Formula  Symmetry  Case  Theory  Remark  E$_{vac}$ − E$_{VBM}$ [eV]
SnYCsCl$_6$  P312, trigonal  (11-20) face, t$_{film}$ = 14.3 Å  PBEsol  -  6.3
HgCd$_2$SSe$_2$  Cmc2$_1$, orthorhombic  (110) face, t$_{film}$ = 12.8 Å  MS1  -  5.8
ZnAs$_2$  P2$_1$/c, monoclinic  (001) face, t$_{film}$ = 11.7 Å  r2SCAN  -  5.2
HgCdMgS$_3$  Imm2, orthorhombic  (010) face, t$_{film}$ = 10.3 Å  MS-PBEl  -  5.8
HfPt3S8  C2/m  sheet, 1 layer  LDA  -  6.4
Li$_2$O  Pnma, orthorhombic  (001) face, t$_{film}$ = 8.7 Å  EV93  -  3.4
LiAlP2S6  -  Se substituting for P in a sheet, 1 in 8  HSE06  doubtful  6.1
BiRaO$_2$I  Cmcm, orthorhombic  (100) face, t$_{film}$ = 6.2 Å  PBEsol  -  6.3
InClBr2  C2  sheet, 3 layers  HSEsol  -  8.3
Y2Se2Te  Immm  (100) surface, 8.4 Å film  SCAN+rVV10  -  4.8
MoCu$_2$Se$_4$  I-42m, tetragonal  sheet, 4-layer slab  optPBE-vdW  -  5.4
orthorhombic SnCdO$_3$  -  (001) face, t$_{film}$ = 11.0 Å  WC  -  6.7
SnBi$_2$FeO$_6$  P2$_1$/c, monoclinic  (010) face, t$_{film}$ = 9.0 Å  r2SCAN  -  4.5
GaBAs$_2$  P3m1, trigonal  (11-20) face, t$_{film}$ = 14.6 Å  PBEsol+D3(BJ)  -  4.3
K$_3$Cl$_2$I  P-3m1, trigonal  (11-20) face, t$_{film}$ = 11.4 Å  r2SCAN+D3(BJ)  -  5.5
Cs2GeF2Cl4  I4/mmm  (100) surface, 3.5 Å film  LDA  -  6.5